* MnV3Cr3Ru (space group Pmmm): DFT-r2SCAN (remark: doubtful: the cell and its end members may not have kept one structure) E_mix (ref. V4Cr3Ru and Mn4Cr3Ru, both Pmmm) 80.46 meV atom⁻¹
* Mn3VCr3Ru (space group Pmmm): SevenNet-l3i5 (machine-learned potential) (remark: doubtful: the cell and its end members may not have kept one structure) E_mix (ref. V4Cr3Ru and Mn4Cr3Ru, both Pmmm) 16.25 meV atom⁻¹